Q: What does optB88-vdW give for NbTiS3Te in P3m1, trigonal?
A: The density of states within about 0.2 eV of the Fermi energy is 0.743 states/eV per atom.